CdSnSi2O7 (C2) by MACE-MPA-0 (machine-learned potential) (remark: without LO-TO splitting) -> highest zone-center phonon 1027 cm-1
Zn2Pb2SnSe5 (I4/mmm), at 4 GPa by PBEsol -> volume 22.7 Å³/atom
monoclinic Be₃SeTe₂ (Cc) by vdW-DF3-opt2 (remark: doubtful: it includes the strain energy of another functional's geometry) -> formation energy -0.52 eV/atom
orthorhombic Mg₃MoN₄ (Pmn2₁), biaxially strained by +1.5% in the (010) plane by SevenNet-0 (machine-learned potential) -> volume 13.3 Å³/atom